{"compound": "uncovered (111) face of platinum", "system": "surface Pt atom (bonded to H and 9 Pt; level with the adsorbate-free surface's top heavy atom; one of 6 alike) beside reacted GeH4 (split into GeH (on Pt) and 3 × H (on Pt)), adsorbed at an areal density of 0.94/nm²", "method": "r2SCAN+rVV10", "remark": "other products may be lower", "bond length Pt-H [Å]": 1.86, "shortest bond length Pt-Pt [Å]": 2.68, "longest bond length Pt-Pt [Å]": 2.86}